{"formula": "InAlN2", "sg": "No. 156", "xc": "MACE-MPA-0 (machine-learned potential)", "volume per atom [A^3/atom]": 13.2}